Q: What does HSE06 with spin-orbit coupling give for Pt1 Sr1 [P6_3/mmc, no. 194]?
A: The band gap by HSE06 with spin-orbit coupling is 0.00 eV, the inversion energy by HSE06 (negative if inverted) is -1.86 eV and the topological band gap by HSE06 is 0.00 eV.

Q: What does HSE06 with spin-orbit coupling give for Ag1 S3 Ta1 [Cmcm, no. 63]?
A: The band gap by HSE06 with spin-orbit coupling is 0.31 eV, the inversion energy by HSE06 (negative if inverted) is 0.73 eV and the topological band gap by HSE06 is 0.00 eV.

Q: What does HSE06 with spin-orbit coupling give for Po1 Sn1 [R-3m, no. 166]?
A: The band gap by HSE06 with spin-orbit coupling is 0.00 eV, the inversion energy by HSE06 (negative if inverted) is -0.98 eV and the topological band gap by HSE06 is 0.00 eV.

Task: estimate the HSE06 with spin-orbit coupling result for Bi1 Ca1 I2 [R-3m, no. 166].
Answer: band gap by HSE06 with spin-orbit coupling 0.24 eV and topological band gap by HSE06 0.24 eV

Q: What does HSE06 with spin-orbit coupling give for Bi2 Ga2 Mg1 Se1 [P6_3/mmc, no. 194]?
A: The band gap by HSE06 with spin-orbit coupling is 0.00 eV, the inversion energy by HSE06 (negative if inverted) is 0.10 eV and the topological band gap by HSE06 is 0.00 eV.

Task: estimate the HSE06 with spin-orbit coupling result for Mg3 O1 Sn1 [Pm-3m, no. 221].
Answer: band gap by HSE06 with spin-orbit coupling 0.00 eV and inversion energy by HSE06 (negative if inverted) -0.79 eV

Q: What does HSE06 with spin-orbit coupling give for sudovikovite (platinum diselenide)?
A: The band gap by HSE06 with spin-orbit coupling is 0.19 eV, the inversion energy by HSE06 (negative if inverted) is 1.90 eV and the topological band gap by HSE06 is 0.00 eV.

Task: estimate the HSE06 with spin-orbit coupling result for RaSeO3 [Pm-3m].
Answer: band gap by HSE06 with spin-orbit coupling 0.24 eV, inversion energy by HSE06 (negative if inverted) -2.06 eV and topological band gap by HSE06 0.24 eV

Task: estimate the HSE06 with spin-orbit coupling result for plattnerite (lead dioxide).
Answer: band gap by HSE06 with spin-orbit coupling 0.00 eV, inversion energy by HSE06 (negative if inverted) -0.05 eV and topological band gap by HSE06 0.00 eV

Task: estimate the HSE06 with spin-orbit coupling result for tetradymite-type Bi2Te2Se [R-3m, no. 166].
Answer: band gap by HSE06 with spin-orbit coupling 0.30 eV, inversion energy by HSE06 (negative if inverted) -0.41 eV and topological band gap by HSE06 0.30 eV

Q: What does HSE06 with spin-orbit coupling give for Ba1 H2 Tl2 [P-3m1, no. 164]?
A: The band gap by HSE06 with spin-orbit coupling is 0.12 eV and the topological band gap by HSE06 is 0.00 eV.